Computed values

| crystal | space group | case | method | remark | result |
|---|---|---|---|---|---|
| AgFe2GaTe4 | Aem2 | - | r²SCAN | not the ground state | magnetic moment 0.96 Bohr magnetons per atom |
| Ru4NiGe5 | C2/m | - | r²SCAN | - | atomic volume 13.5 A^3/atom |
| CsNa2PSe4 | I-42m | - | AK13 | - | one-third of the trace of the high-frequency dielectric tensor 3.327; orientationally averaged refractive index in the long-wavelength limit 1.824; birefringence (ne − no) 0.013 |
| Mg4Hf4Cu3AgCd4 | P-43m | - | PET-MAD-S 1.6 (machine-learned potential) | - | lowest zone-center optical phonon frequency (negative if imaginary) 51.66 1/cm |
| Au8Ba2Bi3Sb | Pm | - | r²SCAN | - | electronic DOS in a window of about ±0.4 eV centered on the Fermi energy 0.260 states/eV per atom |
| CO2 phase III | - | under 6 GPa | LMBJ | - | calculated lowest direct band-gap energy E_dir 9.624 eV |
| CoAu5 | C2/m | - | PET-OMat-S (machine-learned potential) | - | atomic volume 17.0 A^3/atom |
| GdOH | R-3m | (0001) in-plane biaxial strain of +3%, no out-of-plane cell relaxation | GGA-PBEsol | - | reciprocal of the direction-averaged inverse hole effective mass 0.779 m_e; largest on-site spin moment 6.779 μB; E_strained − E_unstrained 18.93 meV per atom; avg. in-plane stress (+ = tension) 7.593 GPa |